Formula	Case	Functional	Remark	Result
methylated amorphous SiO2 with 2.8 Si-CH3/nm² and 1.4 OH/nm² (model of SiOCH)	(3-aminopropyl)triethoxysilane adsorbed, 1.45 nm² cell	transition-state theory on optB88-vdW//r²SCAN+rVV10	not checked against measurements; one patch of a glass that a learned potential made; the slab may have a lower form	Arrhenius activation energy for molecular desorption (250 °C) 1.53 eV; decadic logarithm of the molecular desorption rate constant in s⁻¹ at 150 °C 2.7; decadic logarithm of the molecular desorption rate constant in s⁻¹ at 250 °C 6.2; decadic logarithm of the molecular desorption rate constant in s⁻¹ at 350 °C 8.5; decadic logarithm of the molecular desorption rate constant in s⁻¹ at 450 °C 10.2
a-Si3N4 slab terminated by NH2 (4.3 nm⁻²) and NH (4.3 nm⁻²)	MoO2Br2 adsorbed on a full inhibitor layer of acetic acid (bound by AcOH + NH2* → C2H3O2* + NH3; 4.3 per nm²), 1.16 nm² cell	transition-state theory on optB88-vdW//r²SCAN+rVV10	not checked against measurements; one patch of a glass that a learned potential made; the slab has a lower form; with estimated vibrations	Arrhenius activation energy for molecular desorption (400 °C) 1.01 eV; decadic logarithm of the molecular desorption rate constant in s⁻¹ at 250 °C 7.9; decadic logarithm of the molecular desorption rate constant in s⁻¹ at 400 °C 10.1; decadic logarithm of the molecular desorption rate constant in s⁻¹ at 550 °C 11.5
a-Al2O3 slab with 7.2 surface OH per nm²	Mo(CO)6 adsorbed on a full inhibitor layer of acetylacetone (enol) (bound by Hacac + OH* → C5H7O2* + H2O; 3.6 per nm²), 1.11 nm² cell	transition-state theory on optB88-vdW//r²SCAN+rVV10	not checked against measurements; one patch of a glass that a learned potential made; the slab has a lower form; with estimated vibrations	Arrhenius activation energy for molecular desorption (250 °C) 0.55 eV; decadic logarithm of the molecular desorption rate constant in s⁻¹ at 150 °C 9.8; decadic logarithm of the molecular desorption rate constant in s⁻¹ at 250 °C 11.1; decadic logarithm of the molecular desorption rate constant in s⁻¹ at 350 °C 11.9
bare tungsten(110)	bis(ethylcyclopentadienyl)ruthenium adsorbed on a full inhibitor layer of 3-hexyne (bound by hexyne → C6H9* + ½ H2; 3.4 per nm²), less one molecule per cell,, 1.48 nm² cell	transition-state theory on rev-vdW-DF2//r²SCAN+rVV10	not checked against measurements; with estimated vibrations	Arrhenius activation energy for molecular desorption (250 °C) 0.66 eV; decadic logarithm of the molecular desorption rate constant in s⁻¹ at 150 °C 10.4; decadic logarithm of the molecular desorption rate constant in s⁻¹ at 250 °C 11.9; decadic logarithm of the molecular desorption rate constant in s⁻¹ at 350 °C 12.9